formula  symmetry  theory  result
MgHgCdS3  Imm2  DFT (PBEsol)  lowest optical-branch frequency at the BZ center (negative for an imaginary mode) 34.75 cm⁻¹
Rb₂AgCuTe₂  P6̄m2  PET-MAD-S 1.6+D3(BJ) (machine-learned potential)  lowest optical-branch frequency at the BZ center (negative for an imaginary mode) 42.17 cm⁻¹; Tr(κL)/3 at room temperature 0.949 W/m-K; lattice thermal conductivity perpendicular to the c axis at room temperature 1.139 W/m-K; lattice thermal conductivity in the c direction at room temperature 0.571 W/m-K; average lattice thermal conductivity of the isotopically pure crystal at room temperature 0.954 W/m-K